LDA run on Ti₂N₂O (#36), (010) surface plane, 12.0 Å film finished: ionization potential = 4.9 eV
HSE06@PBE run on NaBaP (P-62m), (10-10) surface, 13.6 Å film finished: ionization potential = 2.8 eV
HSE06@PBE run on LiBiO3 (R-3c), (11-20) surface, 10.9 Å film finished: ionization potential = 8.7 eV
HSE03 run on NiClI (#160), isolated sheet, 1 layer (remark: doubtful) finished: ionization potential = 5.6 eV
HSE06@PBE run on SnPS₃, substitutional gallium impurity at the tin site (Ga_Sn) in a sheet, 1 in 6 finished: ionization potential = 5.3 eV
HSE06@PBE run on KAgBr2 (P-3m1), (10-10) surface, 7.3 Å film finished: ionization potential = 6.4 eV
HSEsol run on SnMgSSe (#160), (112̄0) surface plane, 5.9 Å film finished: ionization potential = 5.3 eV
HSE06@PBE run on monoclinic ZrO2 (P21/c), (001) surface, 5.2 Å film finished: ionization potential = 8.3 eV
r2SCAN run on NbN (#109), (110) surface plane, 5.1 Å film finished: ionization potential = 3.0 eV
PBEsol run on CsCl-type CsI (#221), (110) surface plane, 12.7 Å film finished: ionization potential = 5.0 eV [measured: CsI (Pm-3m): ionisation energy 6.45 eV (photoelectric threshold)]
PBE run on wurtzite CdS, (101̄0) surface plane, 7.3 Å film finished: ionization potential = 6.0 eV [measured: CdS (P63mc): ionisation energy 7.21 eV]
PBE+D3(BJ) run on ordered Mo₀.₅W₀.₅S₂ (#12), isolated sheet, 2 layers finished: ionization potential = 5.4 eV